Calculated properties

When a neutral Ta vacancy (V_Ta) (next to 14 Ta) in Ta7Mo (R-3m, no. 166) (32-atom cell, Mo-rich) is calculated with PET-MAD-S 1.6 (machine-learned potential), the formation energy is 3.38 eV. We ran LDA on a neutral Se vacancy (next to 3 In) in a sheet of InSe2 (24-atom cell, In-rich) (remark: doubtful: it includes the strain energy of another functional's geometry) and found that its formation energy is 1.32 eV. When a neutral Hf vacancy (V_Hf) (site 1 of 5) in Hf12ZrAl3 (P4/mmm, no. 123) (32-atom cell, from the pure elements) is calculated with SevenNet-0 (machine-learned potential), the formation energy is 1.85 eV. When a neutral Cu-on-Ag antisite in YAgCuIn (F-43m) (32-atom cell, from the pure elements) is calculated with OFR2 (remark: doubtful: it includes the strain energy of another functional's geometry), the formation energy is 0.11 eV. When a neutral Ga vacancy (site 3 of 3) in In4Ga3PAs6 (P1) (28-atom cell, from the pure elements) is calculated with r2SCAN, the formation energy is 3.77 eV. We ran MS1 on a neutral Ge vacancy (V_Ge) in ordered Sn0.5Ge0.25Si0.25 (I-42d, no. 122) (32-atom cell, from the pure elements) (remark: doubtful: it includes the strain energy of another functional's geometry) and found that its formation energy is 1.97 eV. We ran PET-MAD-S 1.6 (machine-learned potential) on a neutral Ru vacancy (V_Ru) in RuRh5Pd2 (I4/mmm, no. 139) (32-atom cell, from the pure elements) and found that its formation energy is 1.73 eV. When a neutral Rh self-interstitial (Rh_i) in Y3IrRhPtZn3 (P3, no. 143) (27-atom cell, from the pure elements) is calculated with r2SCAN+SOC (remark: doubtful: it includes the strain energy of another functional's geometry), the formation energy is 1.32 eV. When a neutral O vacancy (V_O) (site 2 of 8) in MgCd2Zn5O8 (Pm, no. 6) (32-atom cell, from the pure elements) is calculated with PBEsol, the formation energy is 3.97 eV. We ran r2SCAN on neutral antisite Se on the Br sublattice (Se_Br) in AuSe6Br2 (P-1, no. 2) (27-atom cell, from the pure elements) (remark: doubtful: it includes the strain energy of another functional's geometry) and found that its formation energy is 0.71 eV. We ran r2SCAN on a neutral Cu vacancy (V_Cu) in MgCu2In (P63/mmc, no. 194) (32-atom cell, from the pure elements) and found that its formation energy is 0.63 eV. When a neutral Mg vacancy in MgRh2In (P4/mmm) (32-atom cell, from the pure elements) is calculated with PBEsol (remark: doubtful), the formation energy is 3.60 eV. We ran r2SCAN on neutral interstitial F (F_i) in potassium hexahydridosilicate (Fm-3m, no. 225) (36-atom cell, from the pure elements) and found that its formation energy is -3.36 eV. When a neutral Bi vacancy in Cu3BiS4 (I-42m) (32-atom cell, from the pure elements) is calculated with PBEsol, the formation energy is 2.47 eV. When neutral antisite Al on the Cu sublattice (Al_Cu) (site 1 of 2) in CaCu6Al6 (C2/m, no. 12) (26-atom cell, from the pure elements) is calculated with r2SCAN+D3(BJ)-ATM, the formation energy is 0.00 eV. When a neutral Sb vacancy (V_Sb) (3-fold site) in Sb3O4Cl (P2/c, no. 13) (32-atom cell, from the pure elements) is calculated with PET-OMat-S (machine-learned potential), the formation energy is 3.43 eV.